Computed values

Q: What does r²SCAN give for Nb14WGe [Cmmm]?
A: The heat of formation is -0.1 eV per atom.

Q: What does r²SCAN give for Fe2Co3Ge [P-3m1]?
A: The V_zz(Fe) is 0.27 ×10²¹ V/m², the η of the EFG at Fe is 0.00, the V_zz(Ge) is 0.51 ×10²¹ V/m², the η of the EFG at Ge is 0.00, the modulus of the germanium nuclear quadrupole coupling e²Qq/h is 2.42 MHz and the highest nuclear quadrupole resonance frequency of germanium is 0.404 MHz.

Task: estimate the r²SCAN result for LaMgZn17 [R3m].
Answer: reflectivity (450 nm) 75 %, reflectivity (550 nm) 74 %, reflectivity (633 nm) 72 % and reflectivity (650 nm) 72 %

Task: estimate the r2SCAN+U+rVV10 result for Cu2GeF8 [C2/m].
Answer: number of 3d electrons per copper atom in filled states 9.1, occupied Cu 3d band centre relative to the VBM -2.31 eV, number of 4s electrons per germanium atom in filled states 0.5, occupied Ge 4s band centre relative to the VBM -8.05 eV, number of 4p electrons per germanium atom in filled states 0.7 and occupied Ge 4p band centre relative to the VBM -5.07 eV

Task: estimate the r2SCAN+rVV10 result for KBeSbSe3 [P21/m].
Answer: effective mass of holes in the b direction 0.63 mₑ, m_h* at 2° from [101] 0.74 mₑ and m_h* at 4° from [10−1] 15 mₑ

Q: What does r²SCAN give for LaCu2Sn [P6_3/mmc]?
A: The ε′(633 nm) is 4.4 and the imaginary permittivity ε″ at 633 nm is 19.

Q: What does r²SCAN give for BaCuAl2 [R3m]?
A: The elastic tensor component C11 is 113 GPa, the elastic tensor component C12 is 31.6 GPa, the elastic tensor component C13 is 22.5 GPa, the elastic tensor component C33 is 75.9 GPa, the elastic tensor component C44 is 18.3 GPa and the elastic tensor component C14 is 1.8 GPa.

Task: estimate the HSE06 result for SrPt3O6 [Cmmm].
Answer: calculated bandgap energy 0.9 eV

Q: What does r2SCAN+U give for Co5(HPO4)2(PO4)2·4H2O [C2/c]?
A: The heat of formation is -1.7 eV per atom.

Task: estimate the r2SCAN+rVV10 shifted to the HSE06 gap result for Sn3TeS8 [R-3m].
Answer: n_o(589 nm) 3.48 and refractive index for 589 nm light polarised parallel to the c-axis 3.12

Q: What does r²SCAN give for K5NaO3 [C2/m]?
A: The average QTAIM atomic volume of K is 23.8 Å^3, the average QTAIM atomic volume of Na is 12.2 Å^3 and the average QTAIM atomic volume of O is 25.5 Å^3.

Q: What does r²SCAN give for Sc6Zn5In [Immm]?
A: The ε_2 at 0.5 eV excluding the intraband (Drude) term is 19, the ε_2 at 0.75 eV excluding the intraband (Drude) term is 5.5, the ε_2 at 1 eV excluding the intraband (Drude) term is 7.9, the ε_2 at 1.25 eV excluding the intraband (Drude) term is 20, the ε_2 at 1.5 eV excluding the intraband (Drude) term is 25 and the ε_2 at 2 eV excluding the intraband (Drude) term is 19.

Q: What does r2SCAN+rVV10 give for C6H4BO2Br [C2/c]?
A: The m_h* along c is 1.1 mₑ, the effective mass of holes in the b direction is 14 mₑ and the m_h* (⊥ bc plane) is 33 mₑ.

Task: estimate the r²SCAN result for LaAu2Sn3 [C2/m].
Answer: ε_2 at 3 eV excluding the intraband (Drude) term 15 and ε_2 at 5 eV excluding the intraband (Drude) term 6.0

Task: estimate the r²SCAN result for PdAg4Au4 [I4/mmm].
Answer: unscreened Drude ħω_p 6.73 eV, minimum unscreened plasma energy over polarizations 6.21 eV, plasmonic figure of merit −ε′/ε″ at 633 nm 1.4, solar energy absorption of an opaque layer 24 %, visible light transmittance of a 10 nm film 43 % and hyperbolic bandwidth 0.00 eV

Q: What does r2SCAN+rVV10 give for LiScIn2Br6 [P21/c]?
A: The number of 3d electrons per scandium atom in filled states is 1.5, the number of 5s electrons per indium atom in filled states is 2.0, the occupied In 5s band centre relative to the VBM is -2.19 eV, the number of 5p electrons per indium atom in filled states is 0.8, the number of 4p electrons per bromine atom in filled states is 5.4 and the occupied Br 4p band centre relative to the VBM is -2.51 eV.